DFT results

According to DFT-r2SCAN, tetragonal ScRhGaAl4 (space group P4/mmm, tetragonal) has an unscreened free-electron (Drude) plasma energy of 4.86 eV, a lowest bare plasma energy over all polarisations of 4.04 eV, a first (lowest) plasmon energy of 16.09 eV, a total solar absorptance of an opaque surface of 46 %, a T_vis of a 10 nm film of 23 % and a bandwidth of hyperbolic dispersion of 0.00 eV. According to DFT-r2SCAN, monoclinic ZrPdSi3 (space group P2/m, monoclinic) has an unscreened free-electron (Drude) plasma energy of 3.22 eV, a lowest bare plasma energy over all polarisations of 2.38 eV, a first (lowest) plasmon energy of 18.19 eV, a total solar absorptance of an opaque surface of 43 %, a T_vis of a 10 nm film of 19 % and a bandwidth of hyperbolic dispersion of 0.00 eV. At the DFT-r2SCAN level, VRhB3 (space group Cmcm) shows an unscreened free-electron (Drude) plasma energy of 3.76 eV, a lowest bare plasma energy over all polarisations of 2.86 eV, a first (lowest) plasmon energy of 23.46 eV, a total solar absorptance of an opaque surface of 44 %, a T_vis of a 10 nm film of 22 % and a bandwidth of hyperbolic dispersion of 0.00 eV. At the r2SCAN+rVV10 level, orthorhombic La5As4Te (space group Immm, orthorhombic) shows an unscreened free-electron (Drude) plasma energy of 2.79 eV, a lowest bare plasma energy over all polarisations of 2.46 eV, a first (lowest) plasmon energy of 0.92 eV, an interband absorption edge of 1.41 eV, a transparency bandwidth above the plasmon resonance of 0.50 eV and a total solar absorptance of an opaque surface of 67 %. At the DFT-r2SCAN level, rhombohedral Sr4InGa2 (space group R-3m, rhombohedral) shows an unscreened free-electron (Drude) plasma energy of 1.89 eV, a first (lowest) plasmon energy of 10.19 eV, a plasmonic quality factor −ε_1/ε_2 at 633 nm of 0.33, a total solar absorptance of an opaque surface of 40 %, a T_vis of a 10 nm film of 32 % and a bandwidth of hyperbolic dispersion of 0.00 eV. At the DFT-r2SCAN level, tetragonal ordered LaIr2As0.5P1.5 (space group P-4m2, tetragonal) shows an unscreened free-electron (Drude) plasma energy of 3.28 eV, a lowest bare plasma energy over all polarisations of 2.51 eV, a first (lowest) plasmon energy of 18.14 eV, a total solar absorptance of an opaque surface of 51 %, a T_vis of a 10 nm film of 28 % and a bandwidth of hyperbolic dispersion of 0.00 eV. According to DFT-r2SCAN, monoclinic Ag2Au3Ga (space group C2/c, monoclinic) has an unscreened free-electron (Drude) plasma energy of 6.86 eV, a lowest bare plasma energy over all polarisations of 6.74 eV, a plasmonic quality factor −ε_1/ε_2 at 633 nm of 2.4, a total solar absorptance of an opaque surface of 20 %, a T_vis of a 10 nm film of 41 % and a bandwidth of hyperbolic dispersion of 0.00 eV. At the DFT-r2SCAN level, orthorhombic Y4CSe3 (space group Cmmm, orthorhombic) shows an unscreened free-electron (Drude) plasma energy of 3.23 eV, a lowest bare plasma energy over all polarisations of 2.98 eV, a first (lowest) plasmon energy of 16.76 eV, a total solar absorptance of an opaque surface of 63 %, a T_vis of a 10 nm film of 60 % and a bandwidth of hyperbolic dispersion of 0.00 eV.